First-principles data

According to binary-encounter-Bethe (BEB) theory on Hartree-Fock orbitals with an ωB97M-V threshold, gaseous 1,4-C6H4F2 (name: 1,4-difluorobenzene) (remark: not checked against measurements) has an electron-impact ionisation rate coefficient for Maxwellian electrons at kT = 2 eV of 3.1e-16 m³/s, an electron-impact ionisation rate coefficient for Maxwellian electrons at kT = 3 eV of 2.2e-15 m³/s, an electron-impact ionisation rate coefficient for Maxwellian electrons at kT = 5 eV of 1.4e-14 m³/s and an electron-impact ionisation rate coefficient for Maxwellian electrons at kT = 10 eV of 7.5e-14 m³/s.

At the ωB97M-V without VV10//ωB97X-D3(BJ) level, gaseous VCl3(SH) (name: trichloro(sulfanyl)vanadium) (remark: not checked against measurements) shows an isotropic static electronic polarizability of 15.5 Å³.

According to rev-vdW-DF2, a 5-atom Pd cluster on hydroxylated α-Al2O3(0001), with 15.3 bridging OH per nm² (lowest form found, unreacted with the surface) (remark: the same calculation in r2SCAN+rVV10 missed its lab check) has an average adatom–adatom binding energy per atom of the cluster, isolated-adatom reference (positive = attractive) of 1.02 eV, an energy per metal atom referenced to the bulk phase of the metal of 1.79 eV, a cluster binding energy per atom with respect to atoms in vacuum (> 0 if bound) of 2.24 eV and an E_3 + E_2 − EN (adsorbed clusters, N the total number of atoms) of 3.17 eV.

At the transition-state theory on HSE06-D3(BJ)//r2SCAN+rVV10 level, the reaction AsH3(g) → AsH2* + H* (dissociative adsorption) at the two atoms of one dimer (bare Si and bare Si) on clean Si(001)-2×1, calculated in a cell of four dimers (1.18 nm² simulation cell) (remark: r2SCAN+rVV10 missed its lab check on barriers) shows a common logarithm of the rate constant in s⁻¹ for the adsorbed reactant to cross the barrier at 400 °C of 8.2, a common logarithm of the rate constant in s⁻¹ for the adsorbed reactant to cross the barrier at 600 °C of 9.3, a common logarithm of the rate constant in s⁻¹ for the adsorbed reactant to cross the barrier at 800 °C of 9.9 and a common logarithm of the rate constant in s⁻¹ for the adsorbed reactant to cross the barrier at 1000 °C of 10.4.

At the r2SCAN+rVV10 level, Pd adatom on a free-standing graphene sheet with a C monovacancy edged by 3 N dopants, one on each rim site (where the atom settles on the sheet) shows a q_Bader(Pd) of 0.54 e, a Hirshfeld spin population of Pd, N↑ − N↓ of 0.66 μ_B, a total spin magnetic moment of 1 μ_B and a nearest-neighbour Pd–N distance of 2.09 Å.

At the RPBE-D3//r2SCAN+rVV10 level, O3 adsorbed on fluorinated β-Ga2O3(010), with 2.9 terminal F and 8.7 bridging F per nm² (coverage 0.73 per nm², intact) (remark: not checked against measurements; the surface is metastable, as it has a lower form) shows an adsorption energy, defined as E(adsorbate/surface) − E(surface) − E(free adsorbate) of -0.41 eV.

At the HISS level, a vacancy of In in bixbyite In2O3 (space group Ia-3) (on the In site with 6 O neighbours at a mean 2.19 Å, net spin 0 μB at charge -1 and 1 μB at charge -2, in a metastable form at charge -1) (remark: one charge is never the lowest (negative U); the host itself traps this carrier about as well; this method missed its lab check) shows a (-2/-1) charge transition level above the VBM of 2.70 eV and a (-2/-1) charge transition level below the CBM of 0.85 eV.

At the PBE0-D3(BJ) level, the gas-phase reaction SeMe(NiPr2) → SeMe + NiPr2 shows a d(Se-N) to the leaving ligand in the reactant of 1.840 Å, a total Wiberg-Mayer bond order to the leaving ligand of 0.94, a relaxed force constant of the breaking bond of 276 N/m, a QTAIM charge of the leaving ligand in the reactant of -0.34 e and an electronic dissociation energy with fragments kept at their geometries in the reactant of 232 kJ mol⁻¹.